First-principles data

With DFT (r2SCAN), we obtain for HfNbB3 (Cmcm) an optical dielectric constant (real part, 633 nm) of 4.2 and a dielectric loss factor ε″ at 633 nm wavelength of 21.

Calculations on YbAu3Ga7 (R-3c) with DFT (r2SCAN) yield an optical dielectric constant (real part, 633 nm) of -9.1 and a dielectric loss factor ε″ at 633 nm wavelength of 35.

Calculations on La2Ni3P (Fmmm) with DFT (r2SCAN) yield an optical dielectric constant (real part, 633 nm) of -5.9 and a dielectric loss factor ε″ at 633 nm wavelength of 20.

Calculations on ScHfRu2 (P4/mmm) with DFT (r2SCAN) yield an optical dielectric constant (real part, 633 nm) of 5.5 and a dielectric loss factor ε″ at 633 nm wavelength of 20.

With DFT (r2SCAN), we obtain for ThCu4Al8 (I4/mmm) an optical dielectric constant (real part, 633 nm) of -11 and a dielectric loss factor ε″ at 633 nm wavelength of 28.

Calculations on Sc3Rh2 (P4/mmm) with DFT (r2SCAN) yield an optical dielectric constant (real part, 633 nm) of -3.7 and a dielectric loss factor ε″ at 633 nm wavelength of 12.

Calculations on Y3RhIn5 (P-62m) with DFT (r2SCAN) yield an optical dielectric constant (real part, 633 nm) of 4.5 and a dielectric loss factor ε″ at 633 nm wavelength of 24.

Calculations on SrSc4Pt5 (P4/mmm) with DFT (r2SCAN) yield an optical dielectric constant (real part, 633 nm) of -8.2 and a dielectric loss factor ε″ at 633 nm wavelength of 8.4.

Calculations on La6As3Te2Se (C2/m) with r2SCAN+rVV10 yield an optical dielectric constant (real part, 633 nm) of 6.5 and a dielectric loss factor ε″ at 633 nm wavelength of 1.4.

With DFT (r2SCAN), we obtain for ScNbRu2 (Fm-3m) an optical dielectric constant (real part, 633 nm) of 11 and a dielectric loss factor ε″ at 633 nm wavelength of 30.

With DFT (r2SCAN), we obtain for Ru4ZnSi3 (P4/mmm) an optical dielectric constant (real part, 633 nm) of 6.2 and a dielectric loss factor ε″ at 633 nm wavelength of 6.1.

Calculations on La7Ru2Ga2 (Imm2) with DFT (r2SCAN) yield an optical dielectric constant (real part, 633 nm) of -1.3 and a dielectric loss factor ε″ at 633 nm wavelength of 27.

Calculations on TiIrSi (P-62m) with DFT (r2SCAN) yield an optical dielectric constant (real part, 633 nm) of 7.1 and a dielectric loss factor ε″ at 633 nm wavelength of 24.

Calculations on Rh7Pt3 (C2/m) with DFT (r2SCAN) yield an optical dielectric constant (real part, 633 nm) of -34 and a dielectric loss factor ε″ at 633 nm wavelength of 29.

With DFT (r2SCAN), we obtain for Pa2Os3Si (R-3m) an optical dielectric constant (real part, 633 nm) of 1.4 and a dielectric loss factor ε″ at 633 nm wavelength of 36.

Calculations on Ca4GaSnN2 (Amm2) with DFT (r2SCAN) yield an optical dielectric constant (real part, 633 nm) of 5.3 and a dielectric loss factor ε″ at 633 nm wavelength of 7.2.

Calculations on Mg3In2Sn2 (C2/m) with DFT (r2SCAN) yield an optical dielectric constant (real part, 633 nm) of -4.2 and a dielectric loss factor ε″ at 633 nm wavelength of 39.

Calculations on MoGaAl4 (P6322) with DFT (r2SCAN) yield an optical dielectric constant (real part, 633 nm) of 26 and a dielectric loss factor ε″ at 633 nm wavelength of 33.

With DFT (r2SCAN), we obtain for PdPt2Zn4 (I4/mmm) an optical dielectric constant (real part, 633 nm) of -5.7 and a dielectric loss factor ε″ at 633 nm wavelength of 11.

With DFT (r2SCAN), we obtain for Sc3RuAg2 (P4/mmm) an optical dielectric constant (real part, 633 nm) of -1.0 and a dielectric loss factor ε″ at 633 nm wavelength of 15.

Calculations on PdCu5Zn4 (C2/m) with DFT (r2SCAN) yield an optical dielectric constant (real part, 633 nm) of -13 and a dielectric loss factor ε″ at 633 nm wavelength of 6.2.

With DFT (r2SCAN), we obtain for Pt6AuAl (P4/mmm) an optical dielectric constant (real part, 633 nm) of -10 and a dielectric loss factor ε″ at 633 nm wavelength of 24.

With DFT (r2SCAN), we obtain for Sc3PtIn3Sn2 (P-62m) an optical dielectric constant (real part, 633 nm) of 4.3 and a dielectric loss factor ε″ at 633 nm wavelength of 22.

With DFT (r2SCAN), we obtain for BaSr2Cd4 (Immm) an optical dielectric constant (real part, 633 nm) of -9.1 and a dielectric loss factor ε″ at 633 nm wavelength of 7.9.